amorphous SiO2 with 4.1 OH per nm², band of the symmetric N-C stretch of CH3 bonded to N (mixed with the rock of CH3 bonded to N; Si-N stretch of N bonded to two C and Si; the higher in wavenumber of 2 such; one mode per cell) at the reacting site after the step O-H* + SiMe2(NMe2)2 → O-SiMe(NMe2)2* + CH4, 1.5 nm² cell by r²SCAN+rVV10 (remark: such values missed their lab check in r2SCAN+rVV10; one small patch, and a learned potential made the glass; the product may have lower forms) => harmonic normal-mode frequency 1025 cm-1, harmonic frequency ω of the deuterated analog (D for H) 861 cm-1